First-principles data

We ran GGA-PBEsol on Ni₇Co₂Mn₃ (space group No. 10) (biaxially strained by -0.8% in the (001) plane) and found that its unit-cell parameter a is 4.913 Å, its lattice constant b is 3.439 Å, its c-axis length is 7.817 Å, its density ρ is 9.129 g cm⁻³, its mean nearest-neighbour distance is 2.436 Å and its shortest bond length from Mn to its first coordination sphere is 2.430 Å.